At the r²SCAN+rVV10 level, a single Ru adatom on Cu(111) with a quarter monolayer of O (remark: the adatom is metastable, as it's lower once it enters or rearranges the surface; the added element's arrangement is assumed) shows a distance to the nearest O atom (at its lowest site) of 1.81 Å, a height above the clean surface's outermost atom (at its lowest site) of 0.73 Å, a Bader charge (at its lowest site) of 1.41 e and a magnitude of its Hirshfeld spin moment (at its lowest site) of 1.05 μB.